Calculated properties

Compound; System; Method; Hole eff. mass (directional harmonic avg.) [m0]; Energy difference ΔE with respect to the unstrained lattice [meV atom⁻¹]; σ2D (uniaxial, tensile positive) [N/m]
B2PN; 2D slab, +1.6% uniaxial strain along the shortest lattice vector; GFN1-xTB (tight binding); 0.328; 4.301; 2.388